Computed values

AlScY6N8 (P2/m, No. 10), neutral native scandium interstitial, 32-atom cell by hybrid DFT (HSE06) -> theoretical widest gap near the Fermi level 1.046 eV, theoretical gap between filled and empty levels 0.000 eV
HfNbCSn, (10-10) film, about 8 Å thick, with Al for the outermost Sn by hybrid DFT (HSE06) -> density of states within about 0.2 eV of the Fermi level 0.563 states/eV per atom
FeKSe2 (C2/c, No. 15), manganese replacing iron, 1 in 8 by DFT (r2SCAN) -> lattice constant a 7.413 Å, lattice constant b 11.70 Å, lattice constant c 5.682 Å, mean distance from the doped site to its 4 nearest neighbours 2.377 Å, change in volume per atom 0.711 %
Al2InP3 (Cc, No. 9) by sX-LDA -> electron effective mass 0.32 m_e
GeO2 (Cc, No. 9), (010) slab, 4.5 Å film by DFT-PBEsol -> electron affinity 4.73 eV
RuMgCa2O6 (C2/m, No. 12), neutral ruthenium monovacancy, 40-atom cell by DFT (r2SCAN) -> mean outward shift of the defect site's first shell of neighbours 0.108 Å, largest shift of a host atom 0.455 Å
Sr4SbBr5 (C2/m, No. 12), neutral bromine monovacancy (site 3 of 3), 30-atom cell, from the pure elements by r²SCAN+rVV10 (remark: doubtful: it includes the strain energy of another functional's geometry) -> formation energy 4.59 eV
Sn3In5Au4 (I-42m, No. 121) by DFT-PBEsol -> formation energy -0.23 eV/atom
TiTe (P4/nmm, No. 129), two-dimensional crystal, 2 layers by HSE06+D3(BJ) -> theoretical band gap 0.00 eV
Al4Ca (I4/mmm, No. 139), (100) slab, 8.6 Å film by DFT-PBEsol -> surface energy 0.91 J/m2
Al6Cu5Ni (Cmmm, No. 65), (010) slab, 18.5 Å film by r²SCAN+rVV10 -> surface energy 1.17 J/m2
tetragonal Nb4N3, aluminum replacing niobium (5-fold site), 1 in 20 by optB88-vdW -> density of states within about 0.4 eV of the Fermi level 0.409 states/eV per atom
GaInAgLa (F-43m, No. 216), (110) slab, 5.0 Å film by DFT (r2SCAN) (remark: doubtful: the gap is so narrow that the bands may be crossed or inverted) -> theoretical smallest direct gap 0.086 eV
Nb12SeS3 (Fm-3, No. 202) by hybrid DFT (HSE06) (remark: doubtful: it includes the strain energy of another functional's geometry) -> formation energy -0.25 eV/atom
Sn2InPdBa (I4mm, No. 107) by hybrid DFT (HSE06) -> theoretical band gap 0.00 eV
ZrHf4S2Se8 (P3m1, No. 156), tantalum replacing hafnium (site 4 of 4), 1 in 12 by r²SCAN0 (remark: doubtful) -> theoretical widest gap near the Fermi level 0.502 eV, net spin moment of the cell 0.500 μB, largest spin moment on one atom 0.251 μB
Pd7Ru (Fm-3m, No. 225), manganese replacing ruthenium, 1 in 4 by DFT-PBEsol (remark: doubtful) -> substitution energy -1.28 eV
D019 Fe3Ga (P63/mmc), Mn substituting for Fe, 1 in 18 by optPBE-vdW (remark: doubtful: it includes the strain energy of another functional's geometry) -> substitution energy 0.42 eV
MoZrGe (Pnma, No. 62), (010) slab, 5.3 Å film by hybrid DFT (HSE06) -> density of states within about 0.2 eV of the Fermi level 0.674 states/eV per atom
HfMg2O4 (C2/m, No. 12), (100) slab, 15.8 Å film by DFT (LDA) -> theoretical smallest direct gap 3.953 eV
Cu4Ni5 (I4/mmm, No. 139), neutral copper antisite on the nickel site (next to 6 Cu and 6 Ni), 27-atom cell by DFT-PBEsol -> density of states within about 0.4 eV of the Fermi level 1.384 states/eV per atom, spin polarisation near the Fermi level -11.45 %, largest spin moment on one atom 0.153 μB
Sn2SSe2Te (C2/m) by DFT (r2SCAN) -> lattice constant a 13.24 Å, lattice constant b 7.802 Å, lattice constant c 7.741 Å
Ta2NbRu2Cu, (110) film, about 8 Å thick, with Ir for the outermost Ru by DFT (r2SCAN) -> density of states within about 0.2 eV of the Fermi level 0.692 states/eV per atom
AuMgRbTe2 (C2/m, No. 12), neutral magnesium monovacancy, 30-atom cell by hybrid DFT (HSE06) (remark: doubtful) -> theoretical widest gap near the Fermi level 1.548 eV
Sn3TaS6Se2, neutral sulfur monovacancy (site 3 of 6) in a sheet, 36-atom cell by hybrid DFT (HSE06) (remark: doubtful) -> work function 5.03 eV
B1 HfC, iridium replacing hafnium, 1 in 16 by DFT (LDA) (remark: doubtful: it includes the strain energy of another functional's geometry) -> substitution energy 4.56 eV
B-V2O5 (C2/c), Ru substituting for V, 1 in 8 by LC-ωPBE -> theoretical widest gap near the Fermi level 7.338 eV, theoretical gap between filled and empty levels 7.338 eV, net spin moment of the cell 3 μB, largest spin moment on one atom 1.537 μB [observed: undoped V2O5 (Pmmn): band gap 2.34 eV]
LaSbO4 (C2/c), Bi substituting for La, 1 in 8 by hybrid DFT (HSE06) -> theoretical widest gap near the Fermi level 4.081 eV, theoretical gap between filled and empty levels 4.081 eV
InAgPdRh (F-43m, No. 216) by MACE-MPA-0 (machine-learned potential) -> longitudinal speed of sound in a polycrystal 4.062 km/s, transverse speed of sound in a polycrystal 1.796 km/s, elastic Debye temperature 235.6 K
Ga7AlTe3Se5 (P3m1) by BEEF-vdW -> bulk modulus 19 GPa
Ta (Im-3m, No. 229) by DFT (r2SCAN) -> Poisson's ratio (Hill average) 0.358, longitudinal speed of sound in a polycrystal 4.147 km/s, transverse speed of sound in a polycrystal 1.953 km/s, elastic Debye temperature 249.2 K [observed: Poisson's ratio 0.337, longitudinal speed of sound 4159 m/s (293 K), transverse speed of sound 2036 m/s (293 K), Debye temperature 240 K (calorimetric, limit at 0 K)]
InAg2Mg (Fm-3m, No. 225), platinum replacing silver, 1 in 16 by DFT (r2SCAN) (remark: doubtful) -> density of states within about 0.4 eV of the Fermi level 0.220 states/eV per atom